{"formula": "C4LuMn4Sc", "sg": "#22", "xc": "DFT-LDA", "remark": "doubtful: it includes the strain energy of another functional's geometry", "formation energy [eV/atom]": -0.4}
{"formula": "chalcopyrite zinc tin arsenide", "case": "substitutional Zr on the Sn site, 1 in 8", "xc": "r2SCAN+D3(BJ)", "remark": "doubtful: it includes the strain energy of another functional's geometry", "substitution energy E_sub [eV]": -0.6}
{"formula": "CCr2Ge2La", "sg": "#123", "xc": "mBEEF", "remark": "doubtful", "total magnetic moment per atom [μB/atom]": 0.5}
{"formula": "Ca2Mg9Sr", "sg": "#166", "case": "substitutional Eu on the Ca site, 1 in 8", "xc": "DFT (PBEsol)", "length of lattice vector a [Å]": 6.215, "unit-cell parameter c [Å]": 29.60, "average distance from the dopant site to its 16 nearest neighbors [Å]": 3.679, "relative variation of the volume per atom [%]": 0.147}
{"formula": "Ag5Al6(100) slab", "sg": "#12", "case": "9.3 Å film", "xc": "hybrid DFT (HSE06)", "electronic density of states near the Fermi level (within about 0.2 eV) [states/eV per atom]": 0.239}
{"formula": "Co2Si", "sg": "Pnma", "case": "(110) surface, 7.3 Å film", "xc": "hybrid DFT (HSE06)", "total magnetic moment per atom [μB/atom]": 0.9}
{"formula": "Pt3Rh(100) slab", "sg": "#139", "case": "3.9 Å film", "xc": "HSE12s", "work function [eV]": 5.8}
{"formula": "Al3Ga5N5P3", "sg": "#156", "case": "substitutional Ge on the Ga site (site 4 of 5), 1 in 15", "xc": "DFT (PBEsol)", "substitution energy E_sub [eV]": 1.3}